Simulation summary

MACE-MPA-0+D3(BJ) (machine-learned potential) predicts that orthorhombic Ti2N2O (Cmc21) has a lowest optical phonon frequency at Γ (imaginary shown as negative) of 121.2 cm^-1.
PET-OMat-S+D3(BJ) (machine-learned potential) predicts that rhombohedral Al2PAs (R3m) has a lowest optical phonon frequency at Γ (imaginary shown as negative) of 57.99 cm^-1.
PET-OMat-S (machine-learned potential) gives rhombohedral ZnCdO2 (R3m) a lowest optical phonon frequency at Γ (imaginary shown as negative) of 66.01 cm^-1.
PET-OMat-S (machine-learned potential) gives GaCdInO4 (R3m) (at 7.5 GPa) a lowest optical phonon frequency at Γ (imaginary shown as negative) of 61.38 cm^-1.